Computed values

Compound  Space group  Functional  a-axis length [angstrom]  b [angstrom]  Cell parameter along the c axis [angstrom]  Mass density [g/cm³]  Average nearest-neighbor distance [angstrom]  Cell angle beta (conventional cell) [°]
TaNb3As2P2  Cm  DFT-r2SCAN  12.07  3.392  6.800  8.345  2.554  106.2